Simulation summary

We ran MACE-MPA-0 (machine-learned potential) on monoclinic GeS4Si (P21, No. 4) and found that its volume is 25 Å³ per atom.